DFT results

We ran DFT-r2SCAN on Sc₄Ni₂In₃Si (I4/mmm) and found that its density is 5.54 g/cm³, its E_compound − E_competing phases is 304 meV/atom, its cohesive energy Ec is 4.09 eV per atom and its density of states at the Fermi level is 0.62 per eV per atom.
When S (P3₁21) (treated as non-magnetic) is calculated with r2SCAN+rVV10, the density is 2.15 g/cm³ and the cohesive energy Ec is 3.03 eV per atom. Experimentally, S (Fddd) has a cohesive energy of 2.86 eV per atom (0 K). Experimentally, S (S8 molecular solid, Fddd) has a density of 2.07 g/cm³ (298 K).
When Fe₃Ga₂Ge (P6/mmm) is calculated with DFT-r2SCAN, the density is 7.16 g/cm³, the E_compound − E_competing phases is 2 meV/atom, the cohesive energy Ec is 4.02 eV per atom and the density of states at the Fermi level is 0.41 per eV per atom.
We ran r2SCAN+D4 on 3R-MoS₂ and found that its density is 4.89 g/cm³ and its E_compound − E_competing phases is -255 meV/atom. As measured, it has a density of 5.0098 g/cm³ (3R, single crystal).
We ran r2SCAN+U on TiV₂O₆ (P4₁2₁2) and found that its density is 4.04 g/cm³ and its E_compound − E_competing phases is 37 meV/atom.
When Ga₂TiS₄ (P-3m1) is calculated with r2SCAN+rVV10, the density is 3.69 g/cm³, the E_compound − E_competing phases is 75 meV/atom, the cohesive energy Ec is 4.36 eV per atom and the density of states at the Fermi level is 0.16 per eV per atom.
We ran r2SCAN+rVV10 on Sb₅B₂₄O₂N₂₂Br₆F (P1) and found that its density is 3.39 g/cm³, its E_compound − E_competing phases is 22 meV/atom and its cohesive energy Ec is 6.08 eV per atom.
We ran r2SCAN+U+rVV10 on AlSnNbO6 (P321) (no spin) and found that its density is 5.82 g/cm³.
We ran DFT-r2SCAN on SrCa3Ti3VN8 (P21/m) and found that its density is 3.96 g/cm³, its E_compound − E_competing phases is 45 meV/atom, its cohesive energy Ec is 5.61 eV per atom and its density of states at the Fermi level is 0.09 per eV per atom.
We ran DFT-r2SCAN on CoAlB (Pmmm) and found that its density is 5.48 g/cm³, its E_compound − E_competing phases is 124 meV/atom, its cohesive energy Ec is 5.07 eV per atom and its density of states at the Fermi level is 0.24 per eV per atom.
When LiHgIn3Sb4 (P-43m) is calculated with r2SCAN+rVV10, the density is 6.10 g/cm³, the E_compound − E_competing phases is 31 meV/atom, the cohesive energy Ec is 2.59 eV per atom and the density of states at the Fermi level is 0.00 per eV per atom.
When TiSe₂ (R-3m) is calculated with r2SCAN+rVV10, the density is 5.01 g/cm³, the E_compound − E_competing phases is 11 meV/atom, the cohesive energy Ec is 4.73 eV per atom and the density of states at the Fermi level is 0.18 per eV per atom. As measured, TiSe2 (P-3m1) has a cohesive energy of 4.49 eV per atom (heats of formation). As measured, TiSe2 (hexagonal, P-3m1) has a density of 5.26 g/cm³.